First-principles data

Y3CuZnAg (I4/mmm) was studied in DFT-HSE06 (remark: doubtful: the k-mesh, or the interpolation on it, may be too coarse), where its energy of mixing ΔE_mix (reference states: Y3CuZn2 and Y3CuAg2, both in space group P4/mmm) equals 7.678 meV per atom.
Y6Cu2Zn3Ag (I4mm) was studied in DFT-PBEsol (remark: doubtful: the k-mesh, or the interpolation on it, may be too coarse), where its energy of mixing ΔE_mix (reference states: Y3CuZn2 and Y3CuAg2, both in space group P4/mmm) equals 1.645 meV per atom.